We ran DFT (LDA) on Hg₃La₂Ba [P4/mmm, #123] and found that its cell volume per atom is 29.2 Å³/atom.
When Mg2Zn3STe4 [R3m] is calculated with DFT-r2SCAN, the cell volume per atom is 28.3 Å³/atom.